(101) surface of α-cristobalite SiO$_{2}$ with a single-silanol density of 4.9 nm⁻², Ni atom (in C8H17N2Ni; bonded to 2 N, and to 2 O of the surface) of the adsorbed product of the step O-H* + Ni(iPr-amd)2 → O-Ni(iPr-amd)* + HiPr-amd (iPr-amd = N,N'-diisopropylacetamidinato), at a coverage of 0.61/nm²; r2SCAN+rVV10 (remark: the product may have lower forms); shortest Ni–N bond length: 2.01 Å; distance from Ni to its farthest bonded N neighbor: 2.02 Å; distance from Ni to the nearest surface O atom: 1.85 Å; Ni-O bond length to surface (max): 2.11 Å; perpendicular height above the outermost heavy atom of the adsorbate-free substrate: 0.9 Å